| Formula | Space group | System | Functional | Remark | E_form [eV atom⁻¹] |
|---|---|---|---|---|---|
| TiV2MoN4 | P-3m1, No. 164 | P-3m1 ordering, 9% unlike pairs | SevenNet-l3i5 (machine-learned potential) | - | -1.0 |
| KLiBi2O6 | R3, No. 146 | - | DFT-PBEsol | - | -1.1 |
| Bi2Sc2Se3Te3 | Cm | - | PET-OMat-S+D3(BJ) (machine-learned potential) | - | -0.7 |
| Sc5Al2Sb7 | C2/m, No. 12 | - | DFT-PBE | - | -0.6 |
| CuSn3O4 | P4mm, No. 99 | - | MACE-MPA-0 (machine-learned potential) | doubtful: it includes the strain energy of another functional's geometry | -1.2 |
| ZnGe2Sn3O6 | P4mm, No. 99 | - | rev-vdW-DF2 | - | -1.3 |
| NaLaTi2O6 | P4/mmm, No. 123 | - | revPBE | doubtful: it includes the strain energy of another functional's geometry | -2.8 |
| VMoB4 | Pmmm, No. 47 | - | MACE-MPA-0 (machine-learned potential) | - | -0.5 |
| Hf2ZrO6 | Immm, No. 71 | - | DFT (r2SCAN) | doubtful: it includes the strain energy of another functional's geometry | -3.8 |
| HfWN2 | P4/mmm, No. 123 | - | DFT-PBEsol | doubtful | -0.9 |
| VFeSb | F-43m, No. 216 | - | DFT-PBEsol | - | -0.3 |
| MgHf2O5 | Cmcm, No. 63 | - | TPSS | doubtful: it includes the strain energy of another functional's geometry | -3.4 |
| B4Ge | R-3m, No. 166 | - | DFT-PBEsol | - | 0.3 |
| BeGeAs2 | P3m1, No. 156 | - | PBE+D3(BJ) | doubtful: it includes the strain energy of another functional's geometry | -0.1 |
| La2RuInO6 | I4/m, No. 87 | - | DFT-PBEsol | - | -2.3 |
| Al4NAsSb2 | R3m | - | DFT-PBE | doubtful: it includes the strain energy of another functional's geometry | -0.1 |